Compound & Space group & Case & Method & Calculated band gap [eV] & measured \\
\hline
CaLa2Ru & R-3m & - & DFT-r2SCAN & 0.00 & - \\
TiSiO4 & I41/amd & - & DD-PBE0 & 4.35 & - \\
CuTaGe & I4/mmm, no. 139 & - & DFT-HSE06 & 0.00 & - \\
Sn₂PtS₆ & P3̄m1, no. 164 & on the lattice of Sn2PtSe6 & r²SCAN+rVV10 & 0.86 & - \\
ZrRuTe & F-43m & +2.4% uniaxial strain along [111] & DFT-HSE06 & 1.76 & - \\
InGaO₃ II & - & +0.75% shear strain between [0001] and [11-20] & HSE12 & 3.80 & unstrained InGaO3 (β-Ga2O3 type, C2/m): band gap 3.3 eV (approximate) \\
LaSnO & P4/nmm & - & BEEF-vdW & 0.00 & - \\
OsPt4 & I4/m & - & WC & 0.00 & - \\